Formula	Space group	Functional	Volume [Å³/atom]
trigonal GaBaGe	P3m1, trigonal	GGA-PBEsol	26.9
Tb3Pd4In	P4/mmm	r²SCAN	20.4
NaBiS2	C2/c	r²SCAN	24.2
cubic AlLi₂Si	F4̄3m, cubic	r²SCAN	14.9